According to PBEsol (partly with r²SCAN force constants) + T-matrix and Boltzmann transport, interstitial Zn in α-Al2O3 (R-3c) (charge +2, no free-carrier scattering, averaged over directions) (remark: the same calculation in r2SCAN missed its lab check on dopants that give free carriers; the defect's scattering is probably a little low) has a critical defect density nc for a 10% loss of lattice thermal conductivity (LTC) at room temperature of 2.7e+19 cm^-3 and a critical defect density nc for a 50% loss of lattice thermal conductivity (LTC) at room temperature of 4.2e+20 cm^-3.

At the r2SCAN level, Ti-substituted HfO2 with the tetragonal P42/nmc structure and an Ti cation fraction of 12.5% (clamped to the polar phase's (001) plane at +2% biaxial strain, in its own lowest orientation, one quasi-random Hf28Ti4O64 cell) (remark: the same calculation in r2SCAN+rVV10 missed its lab check; the tetragonal cell is distorted, and is tetragonal only on average) shows a mean static dielectric constant at fixed strain of 29.3, a static relative permittivity perpendicular to the film plane, strain held fixed, 4-fold axis lying in the plane of 32.3, a minimum principal value of the static relative permittivity tensor at fixed strain of 17.9, an intermediate principal clamped static permittivity ε^S of 29.9 and a largest eigenvalue of the static dielectric tensor at fixed strain of 40.1.

At the r2SCAN level, Mg_Al at a c-type screw threading dislocation in hexagonal AlN (P63mc, no. 186) (Burgers vector [0001], line along [0001], lowest core structure found, one defect per 10.0 Å of line) (remark: this method missed its lab check in Si) shows a defect–dislocation binding energy for q = -1, positive for attraction of 1.90 eV and a defect–dislocation binding energy for q = 0, positive for attraction of 3.23 eV.

At the ωB97M-V//ωB97X-D3(BJ) level, the gas-phase conversion of Ru(dmbd)(CO)2 into RuH(dmbd)Cl(CO)2 through oxidative addition of HCl (dmbd: 2,3-dimethylbutadiene) (remark: this method missed its lab check on activation energies; part of the path wasn't followed, so the barrier may be higher; one step's saddle wasn't found in DFT) shows a 298 K enthalpy of the transition structure for elementary step 2 of 2 on the singlet PES relative to infinitely separated reactants of -31.3 kJ/mol.

At the binary-encounter-Bethe (BEB) theory on Hartree-Fock orbitals with an ωB97M-V threshold level, gaseous SnCl(NH2)2 (name: diamidochlorotin) (remark: not checked against measurements) shows a total electron-impact ionization cross section at 10 eV of 0.226 Å², a total electron-impact ionization cross section at 12 eV of 0.605 Å², a total electron-impact ionization cross section at 15 eV of 2.10 Å², a total electron-impact ionization cross section at 20 eV of 4.81 Å², a total electron-impact ionization cross section at 30 eV of 8.50 Å² and a total electron-impact ionization cross section at 50 eV of 11.4 Å².

According to rev-vdW-DF2, adsorbed CH2CHO on Ru(0001) (remark: this method missed its lab check) has a formation energy w.r.t. CH4(g) + H2O(g) + H2(g) of 1.45 eV.

According to ωB97M-V/SMD//B3LYP-D4, the second intermediate in the aqueous cleavage of the Si-O bond of SiF3-OSi(OH)3 (a cluster model of SiO2) by acid hydrolysis with H3O⁺ (3 further explicit waters, etchant at 1 mol/L, associative path; at this point: adduct) has a Si-O Wiberg bond order (bond to the leaving group) of 0.66, an intrinsic atomic orbital partial charge on the central silicon atom of 2.02 e and an intrinsic atomic orbital (IAO) charge of the departing oxygen of -1.02 e.

According to r2SCAN, an In atom (bonded to 6 O; 2.54 Å from the defect) at interstitial H (charge +1; as a hydroxyl; nearest metals Ga at 2.4 Å, In at 2.5 Å, Zn at 2.6 Å, In at 2.6 Å and Zn at 3.0 Å) in amorphous mixed oxide of indium, gallium and zinc in the atomic proportions 2:1:1 (remark: not checked against measurements; a learned potential made the glass; without the cell's charged background, about 0.2 eV higher per unit of positive charge; with the core hole its sign may differ) has an initial-state indium 1s core-electron binding energy minus its mean value in the film without defects of 0.48 eV and a defect-induced initial-state shift in the In 1s binding energy of the same atom of 0.01 eV.

At the RPBE on r²SCAN+rVV10 geometries level, a shorted capacitor of wurtzite Al0.67Sc0.33N (0001) between Al(111) electrodes (16 cation planes thick, ordered alloy with zigzag chains of the rarer cation, fcc Al strained to fit the film, abrupt single-domain model) (remark: the same calculation in HSE06 missed its lab check; an electrode reconstructed) shows an electron Schottky barrier height with polarization pointing away from the interface of 0.79 eV, an EC − EF at the interface that the polarisation points towards of 0.97 eV, a hole injection barrier at the electrode from which the polarization points away of 2.18 eV and a Φp (P pointing toward the interface) of 2.00 eV.

At the B3LYP-D4/C-PCM with no outer waters level, aqueous-phase [TeO(C2O4)(OH)3]− (distorted octahedral, singlet, ligand bound by 2 carboxyl O; ligand, in any protonation state: oxalate) shows a highest harmonic vibrational frequency of 3720 cm-1.

According to r2SCAN, a complex of chlorine incorporated on the oxygen sublattice and carbon incorporated on the oxygen sublattice in baddeleyite (O2Zr) (charge +3, at a 3-fold site of O, C1 symmetry, local vibrational mode: the only one, mainly a stretch of O-C) (remark: its lab check passed, but had no case like this) has a harmonic frequency of 887 cm-1, a harmonic frequency with ¹³C substituted for ¹²C at the defect C atom of 865 cm-1 and a harmonic wavenumber after ¹⁶O → ¹⁸O isotopic substitution of one oxygen atom 1.44 Å from the defect's carbon of 874 cm-1.

According to HSE06 ΔSCF on r²SCAN+rVV10 geometries, an N atom (in C7H11HfN; bonded to 2 C and Hf, and to Hf of the surface) of the adsorbed product of the step O-H* + O-Hf(C5H5)(NMe2)2* → (O)2Hf(C5H5)(NMe2)* + HNMe2 (earlier: HfCp(NMe2)3 binds at O-H and loses NMe2 as HNMe2) on hydroxylated monoclinic HfO2(-111), with 2.3 terminal OH and 2.3 bridging OH per nm² (coverage 0.76 per nm²) (remark: not checked against measurements; the product may have lower forms) has a N 1s CLS (reference: N bonded to 2 C and 1 Hf in CpHf(NMe2)3 gas) of 0.18 eV.

At the HSE06-D3(BJ)//r²SCAN+rVV10 level, the reaction Si-H* + SiHCl3 → Si-SiHCl2* + HCl (ligand exchange on a hydrogen-ended surface) on H-terminated Si(100)-(2×1) with one H per dimer atom (1.18 nm² cell) (remark: not checked against measurements) shows a surface reaction barrier from the adsorbed reactant, E_act of 1.87 eV, a TS energy vs. separated reactants of 1.45 eV, a backward barrier from the adsorbed products of 1.30 eV and an overall barrier height, largest energy difference between any state and a later, higher one, counting desorption of 1.87 eV.

At the r2SCAN level, trigonal O2Si (P3121, no. 152) (α-quartz structure, in tension along [2-1-10], other stresses relaxed) (remark: past the peak, where the crystal may have given way; past the first instability in r2SCAN) shows a true stress σ at a tensile strain of 36.9% of 34.8 GPa.

At the r²SCAN+rVV10 level, oxygen vacancy near the a-Al2O3/a-InGaZn4O7 interface (6.7 Å into the amorphous InGaZn4O7 from interface 2, total charge 0, reaction: the O vacancy + H2 → 2 H on its cations) (remark: one path at one site in one model; the products have a lower arrangement; not checked against measurements) shows a reverse activation energy of 0.86 eV and an energy change of the reaction (products minus reactants) of -0.10 eV.

According to HSE06 (partly with r²SCAN force constants) + T-matrix and Boltzmann transport, gallium incorporated on the carbon sublattice in 4H-CSi (4H polytype, hexagonal (h) C site, charge +2, 3 unpaired electrons, no free-carrier scattering, 1e20 defects/cm³, averaged over directions) (remark: the same calculation in r2SCAN missed its lab check on dopants that give free carriers; the defect's scattering is probably a little low; leaves out scattering by the defect's spin or reorientation; from a small supercell, whose images affect the defect strongly) has a phonon thermal conductivity degradation (T = 300 K) of 64 % and a defect contribution to the thermal resistivity at room temperature of 3.7 m K/kW.